rhombohedral TlTaF6 (11-20) surface [R-3m], 7.8 Å thin film by DFT (PBEsol) → ionization energy 8.87 eV
tetragonal bismuth oxytelluride [I4/mmm], Se substituting for O, 1-in-10 replacement by HSE06 hybrid DFT (remark: doubtful: it includes the strain energy of another functional's geometry) → substitutional energy 2.84 eV
HfZrB4 [P6/mmm], Na substituting for Zr, 1 in 4 by SCAN+rVV10 → substitutional energy 4.48 eV
orthorhombic Cs2RbI3 (100) surface [Immm], 5.3 Å thin film by r2SCAN meta-GGA → surface energy σ 0.15 J m⁻²